With r2SCAN+rVV10, we obtain for a surface Hf atom (bonded to 6 O, and to Cl of the adsorbate; 1.3 Å below the adsorbate-free surface's top heavy atom; one of 4 alike) beside reacted SiCl4 (split into Cl3Si (on Hf and O) and Cl (on Hf)) on bare monoclinic-phase HfO₂ (1̄11) substrate (adsorbed at a surface density of 0.76 × 10¹⁴ per cm²) (remark: other products may be lower) a shortest bond length Hf-O of 2.05 Å, a longest bond length Hf-O of 2.20 Å and a bond length Hf-Cl (to the adsorbate) of 2.60 Å.